First-principles data

Formula & Symmetry & Case & Method & Result \\
\hline
niobium gallium carbide MAX phase & - & point defect Cd_Ga, 1 out of 8 & r2SCAN+D3(BJ) & energy of substitution 1.10 eV \\
orthorhombic Sn3Si4Ge7 & Imm2 & point defect Pb_Si (site 4 of 4), 1 out of 8 & HSE06 & calculated widest gap in the density of states around EF 0.514 eV; calculated energy of the lowest unoccupied state relative to the highest occupied state 0.514 eV \\